Crystal; Symmetry; System; Theory; Δz above the unrelaxed step-edge atoms [Å]; Signed horizontal distance from the ideal, unrelaxed step edge (downhill positive) [Å]; Minimum Co-Cu distance [Å]
copper; Fm-3m; Co impurity on the (100) surface, stepped (9 -1 1) surface without reconstruction, 11.4 Å terraces, steps parallel to [011], one step-edge Cu replaced by Co every 7.6 Å along the step; DFT (PBEsol); -0.16; -0.09; 2.40